1. Ta5WRu6 (space group Immm): HISS theoretical energy band gap 0.0 eV
2. MnSe (space group R-3m), neutral vacant Mn site (VMn) (7-fold site), Se-rich environment, 24 atoms per supercell: MS1 (remark: not the ground state; doubtful: it includes the strain energy of another functional's geometry) ΔEf -1.3 eV